At the r2SCAN ΔSCF on r2SCAN+rVV10 geometries level, a surface Co atom (bonded to 9 Co, and to Cl and W of the adsorbate; 0.2 Å above the adsorbate-free surface's top heavy atom; one of 3 alike) beside intact adsorbed WCl5 on bare Co(0001) (coverage 1.19 per nm²) (remark: its lab check passed, but had no case like this; its calibration, in a metal, may not carry over; about the mean of a spin-split line) shows a Co 2p3/2 BE (vs. EF, one-point calibration to experiment) of 778.28 eV.